DFT results

With MACE-MPA-0 (machine-learned potential), we obtain for triclinic Cr3 Os1 S4 [No. 2] an elastic-constant Debye temperature T_D of 361.0 K. With PET-OMat-S (machine-learned potential), we obtain for Zn6S2SeTe3 [Cm] an elastic-constant Debye temperature T_D of 255.2 K. Calculations on orthorhombic Ag2 Co1 Sc3 [No. 65] with GGA-PBEsol yield an elastic-constant Debye temperature T_D of 286.9 K. Calculations on monoclinic O1 S1 Si2 Sr6 [No. 12] with GGA-PBEsol yield an elastic-constant Debye temperature T_D of 245.2 K. Calculations on Pt6Cu5As [Immm] with GGA-PBEsol yield an elastic-constant Debye temperature T_D of 286.6 K. With MACE-MPA-0 (machine-learned potential), we obtain for orthorhombic Ge2 Hf2 Ru3 Si1 Zr1 [No. 38] an elastic-constant Debye temperature T_D of 383.9 K. Calculations on monoclinic Al6 Nb1 Ti1 [No. 12] with GGA-PBEsol yield an elastic-constant Debye temperature T_D of 658.7 K. With SG4, we obtain for monoclinic Al1 Au1 S1 Se1 [No. 8] an elastic-constant Debye temperature T_D of 230.1 K. With optB88-vdW, we obtain for BaPbCl4 [P4/mmm] an elastic-constant Debye temperature T_D of 168.6 K. With GGA-PBEsol, we obtain for monoclinic Ag1 Au3 Sn1 [No. 15] an elastic-constant Debye temperature T_D of 156.0 K. Calculations on monoclinic Au2 Ca3 P2 Sr1 [No. 8] with r²SCAN yield an elastic-constant Debye temperature T_D of 206.9 K. With GGA-PBEsol, we obtain for monoclinic Pb4 S1 Se1 Te2 [No. 12] an elastic-constant Debye temperature T_D of 198.2 K. Calculations on monoclinic In4 S1 Te3 [No. 6] with GGA-PBEsol yield an elastic-constant Debye temperature T_D of 183.7 K. With SevenNet-l3i5 (machine-learned potential), we obtain for monoclinic K2 Na2 O4 Pb1 [No. 12] an elastic-constant Debye temperature T_D of 314.7 K. Calculations on YLuBiSbO8 [C2] with HSE06 yield an elastic-constant Debye temperature T_D of 415.7 K. Calculations on LiUFe4P4 [Cmmm] with r²SCAN yield an elastic-constant Debye temperature T_D of 529.1 K.